crystal & case & theory & remark & result \\
\hline
polar orthorhombic ZrO$_2$ (space group 29) with cation-site Sr at 3.12% and compensating O vacancies on 1.56% of the O sublattice & one Zr$_{31}$SrO$_{63}$ quasi-random supercell as a single-domain (001) film, equibiaxial strain of +1%, Voigt axes set with 1 on the long axis and 3 on the polarization vector counted from the fluorite structure & r2SCAN & not checked against measurements & elastic stiffness constant C$_{11}$ 281 GPa; elastic stiffness constant C$_{22}$ 352 GPa; elastic stiffness constant C$_{33}$ 348 GPa; elastic stiffness constant C$_{23}$ 111 GPa; elastic stiffness constant C$_{13}$ 82 GPa; elastic stiffness constant C$_{12}$ 97 GPa \\
w-Ga$_{0.75}$Sc$_{0.25}$N:La with La at 8.33% of cation sites & fully relaxed, single Ga$_{32}$Sc$_{12}$La$_4$N$_{48}$ SQS, single domain & r²SCAN+rVV10 & not checked against measurements & elastic stiffness constant C$_{11}$ 250 GPa; elastic stiffness constant C$_{12}$ 137 GPa; elastic stiffness constant C$_{13}$ 112 GPa; elastic stiffness constant C$_{33}$ 225 GPa; elastic stiffness constant C$_{44}$ 65 GPa \\
polar orthorhombic ZrO$_2$ (space group Pca2₁) & ε$_{biax}$ = +3%, (101) film, monodomain, axes: 1 long, 3 along P (P = 0 in fluorite) & r2SCAN & not checked against measurements & elastic stiffness constant C$_{11}$ 120 GPa; elastic stiffness constant C$_{22}$ 305 GPa; elastic stiffness constant C$_{33}$ 333 GPa; elastic stiffness constant C$_{23}$ 63 GPa; elastic stiffness constant C$_{13}$ -1 GPa; elastic stiffness constant C$_{12}$ -25 GPa \\
polar orthorhombic (Pca21) ZrO2 with Ni on 6.25% of the cation sites and compensating vacancies on 3.12% of the O sites & stress-free, one quasi-random Zr30Ni2O62 cell, single domain, axis 1 the long one and 3 along the polarization as counted from fluorite & PBEsol & not checked against measurements & elastic stiffness constant C$_{11}$ 316 GPa; elastic stiffness constant C$_{22}$ 353 GPa; elastic stiffness constant C$_{33}$ 357 GPa; elastic stiffness constant C$_{23}$ 128 GPa; elastic stiffness constant C$_{13}$ 104 GPa; elastic stiffness constant C$_{12}$ 134 GPa \\
w-Al$_{0.83}$Sc$_{0.17}$N:Lu with Lu at 16.7% of cation sites & fully relaxed, single Al$_{32}$Sc$_8$Lu$_8$N$_{48}$ SQS, single domain & HSE06 & not checked against measurements & elastic stiffness constant C$_{11}$ 293 GPa; elastic stiffness constant C$_{12}$ 144 GPa; elastic stiffness constant C$_{13}$ 129 GPa; elastic stiffness constant C$_{33}$ 221 GPa; elastic stiffness constant C$_{44}$ 97 GPa \\
w-AlN with 6.25% Si and 2.08% compensating vacancies on the cation sublattice & (0001) thin film under +3% biaxial strain, one quasirandom Al$_{44}$Si$_3$N$_{48}$ supercell, monodomain state & PBEsol & not checked against measurements & elastic stiffness constant C$_{11}$ 318 GPa; elastic stiffness constant C$_{12}$ 93 GPa; elastic stiffness constant C$_{13}$ 101 GPa; elastic stiffness constant C$_{33}$ 255 GPa; elastic stiffness constant C$_{44}$ 118 GPa \\
wurtzite AlN with In on 50% of the cation sites & stress-free, one quasi-random Al24In24N48 cell, single domain & PBEsol & not checked against measurements & elastic stiffness constant C$_{11}$ 279 GPa; elastic stiffness constant C$_{12}$ 120 GPa; elastic stiffness constant C$_{13}$ 99 GPa; elastic stiffness constant C$_{33}$ 287 GPa; elastic stiffness constant C$_{44}$ 71 GPa \\
polar orthorhombic Hf$_{0.5}$Zr$_{0.5}$O$_2$ (space group 29) with cation-site La at 6.25% and compensating O vacancies on 1.56% of the O sublattice & one Hf$_{15}$Zr$_{15}$La$_2$O$_{63}$ quasi-random supercell as a single-domain (111) film, equibiaxial strain of -2%, Voigt axes set with 1 on the long axis and 3 on the polarization vector counted from the fluorite structure & LDA & not checked against measurements & elastic stiffness constant C$_{11}$ 412 GPa; elastic stiffness constant C$_{22}$ 374 GPa; elastic stiffness constant C$_{33}$ 366 GPa; elastic stiffness constant C$_{23}$ 135 GPa; elastic stiffness constant C$_{13}$ 149 GPa; elastic stiffness constant C$_{12}$ 178 GPa \\
w-ZnO with 8.33% Y and 4.17% compensating vacancies on the cation sublattice & fully relaxed, single Zn$_{42}$Y$_4$O$_{48}$ SQS, single domain & r2SCAN & not checked against measurements & elastic stiffness constant C$_{11}$ 165 GPa; elastic stiffness constant C$_{12}$ 101 GPa; elastic stiffness constant C$_{13}$ 93 GPa; elastic stiffness constant C$_{33}$ 185 GPa; elastic stiffness constant C$_{44}$ 35 GPa \\
polar orthorhombic (Pca21) HfO2 with Mg on 6.25% of the cation sites and compensating vacancies on 3.12% of the O sites & (001) film at 0% biaxial strain, one quasi-random Hf30Mg2O62 cell, single domain, axis 1 the long one and 3 along the polarization as counted from fluorite & LDA & not checked against measurements & elastic stiffness constant C$_{11}$ 382 GPa; elastic stiffness constant C$_{22}$ 394 GPa; elastic stiffness constant C$_{33}$ 403 GPa; elastic stiffness constant C$_{23}$ 139 GPa; elastic stiffness constant C$_{13}$ 125 GPa; elastic stiffness constant C$_{12}$ 158 GPa \\
Nb-substituted orthorhombic Pca2_1 Hf$_{0.5}$Zr$_{0.5}$O$_2$ (Nb on 12.5% of cation sites) compensated by vacancies on 3.12% of cation sites & cell and ions relaxed to zero stress, single Zr$_{14}$Hf$_{13}$Nb$_4$O$_{64}$ SQS cell, single-domain state, 1 along the long axis, 3 along P measured from the fluorite phase & HSE06 & not checked against measurements & elastic stiffness constant C$_{11}$ 253 GPa; elastic stiffness constant C$_{22}$ 356 GPa; elastic stiffness constant C$_{33}$ 357 GPa; elastic stiffness constant C$_{23}$ 106 GPa; elastic stiffness constant C$_{13}$ 57 GPa; elastic stiffness constant C$_{12}$ 87 GPa \\
polar orthorhombic (Pca21) ZrO2 with La on 3.12% of the cation sites and Cl on 1.56% of the anion sites & stress-free, one quasi-random Zr31LaO63Cl cell, single domain, axis 1 the long one and 3 along the polarization as counted from fluorite & PBEsol & not checked against measurements & elastic stiffness constant C$_{11}$ 341 GPa; elastic stiffness constant C$_{22}$ 353 GPa; elastic stiffness constant C$_{33}$ 346 GPa; elastic stiffness constant C$_{23}$ 120 GPa; elastic stiffness constant C$_{13}$ 102 GPa; elastic stiffness constant C$_{12}$ 138 GPa \\